Computed values

Crystal & Space group & Case & Method & Result \\
\hline
Ti₃Pb & Cmcm & - & EAM (force field) & lowest optical phonon at the zone centre (negative if imaginary) 49.35 cm⁻¹ \\
Ba3Sr4O7 & Immm & - & optB88-vdW & computed band gap 2.44 eV \\
AlPSiS & P3m1 & - & r2SCAN+D3(BJ) & lowest optical phonon at the zone centre (negative if imaginary) 99.19 cm⁻¹; mean lattice thermal conductivity at 300 K 46.41 W/(m K); lattice thermal conductivity across the c axis at 300 K 67.86 W/(m K); lattice thermal conductivity along the c axis at 300 K 3.527 W/(m K); mean lattice thermal conductivity at 300 K with a single isotope of each element 47.33 W/(m K) \\
AgCd & P4/mmm & - & AM05 & density of states within about 0.2 eV of the Fermi level 0.257 states/eV per atom; mean Fermi velocity 15.05 10⁵ m/s; Drude plasma energy (mean over directions) 9.150 eV; Drude plasma energy (in the basal plane) 9.118 eV; Drude plasma energy (along c) 9.214 eV; resistivity times mean free path, ρλ (mean over directions) 8.806 10⁻¹⁶ Ω m² \\
ordered CdSe₀.₅Te₀.₅ & R3m & - & r2SCAN & density 5.596 g/cm³; mean distance to the nearest neighbour 2.705 Å; lattice constant a 4.490 Å; lattice constant c 22.00 Å; mean distance from the Cd site to its 4 nearest neighbours 2.752 Å \\
GeS2 & P21/c & on the lattice of SiS2 & LDA & lowest optical phonon at the zone centre (negative if imaginary) 62.92 cm⁻¹ \\
Sn2SiGeO8 & I-4m2 & - & rigid-ion Morse (force field) & volume 11.2 Å³/atom \\
ZrNbN₂ & P4/mmm & under +3.38% shear between [110] and [001] & HSE06 & lowest optical phonon at the zone centre (negative if imaginary) 136.9 cm⁻¹ \\
Ag₄Sn & I4/m & - & r2SCAN+rVV10 & density of states within about 0.4 eV of the Fermi level 0.266 states/eV per atom \\
cubic BaOsO₃ & - & at a pressure of 12 GPa & CHGNet 0.3.0 (machine-learned potential) & lowest optical phonon at the zone centre (negative if imaginary) 98.94 cm⁻¹ \\
HfAuSn & F-43m & - & HSE06 & density of states within about 0.2 eV of the Fermi level 0.536 states/eV per atom; mean Fermi velocity 5.653 10⁵ m/s; shear modulus (Hill average) 30.31 GPa; Young's modulus (Hill average) 83.94 GPa; elastic constant C11 153.1 GPa; elastic constant C12 105.3 GPa \\
ordered AlP₀.₃₇₅As₀.₅Sb₀.₁₂₅ & Pm & - & rMS-RPBEl & volume 23.2 Å³/atom \\